DFT results

| compound | case | method | ⁶⁹Ga quadrupole coupling constant [MHz] | Voronoi spin population of the atom [electrons] |
|---|---|---|---|---|
| wurtzite gallium(III) nitride | nickel interstitial defect (Ni_{i}), charge +1, spin 1/2, about Cs symmetry, nucleus: Ga with 4 N at 1.94 to 1.95 Å, 3.92 Å from the atom with the most spin, mean of 2 alike | r2SCAN on HSE06 geometries | 12.3 | 0.010 |